Crystal  Space group  Case  Method  Remark  Result
MoAl5  R-3c  Ag substituting for Mo, 25% Ag  DFT-LDA  -  electronic density of states near the Fermi level (within about 0.4 eV) 0.387 states/eV per atom
InAlO3  -  (100) film, about 10 Å thick (on the ordered crystal's own axes), with Se for the outermost O  DFT (PBEsol)  -  VBM depth below vacuum 5.78 eV
MoTlOCl4  C2  -  DFT-LDA  doubtful  ΔEf -1.49 eV per atom
AuAl  Pnma  Ag substituting for Au, 25% Ag  DFT-LDA  doubtful: the cells may differ in a second way, such as a distortion that only some of them made, so their differences needn't come from the stated change  electronic density of states near the Fermi level (within about 0.4 eV) 0.229 states/eV per atom